Si: the Si(001) surface with 1 C, 2 Si and 2 H added, structure f97d5d by PBEsol -> net change in energy since the start -0.87 eV